Calculated properties

r2SCAN predicts that the (211) facet of α-pentatantalum trisilicide has a surface energy of 2.52 J/m².